At the DFT (PBEsol) level, GeHfO3 (Pm-3m, cubic) shows an average volume per atom of 14 Å³/atom.

At the DFT (PBEsol) level, B3Re (R-3m, rhombohedral) (biaxially strained by -1.5% in the (0001) plane) shows an average volume per atom of 9 Å³/atom.

At the BEEF-vdW level, Ag2CdO4Pb (P2/m, monoclinic) shows an average volume per atom of 15 Å³/atom.

According to r2SCAN meta-GGA, HfIrNi (Cmcm) has an average volume per atom of 16 Å³/atom.

According to DFT (PBEsol), Al6LaLuMn2 (Fm-3m, cubic) has an average volume per atom of 19 Å³/atom.

At the MACE-MPA-0 (machine-learned potential) level, Bi2InLa (P6/mmm, hexagonal) shows an average volume per atom of 33 Å³/atom.

According to DFT (PBEsol), AlOSbZn (P4/nmm, tetragonal) has an average volume per atom of 16 Å³/atom.

At the mBEEF level, Ba2IrPtO6 (Fm-3m) shows an average volume per atom of 13 Å³/atom.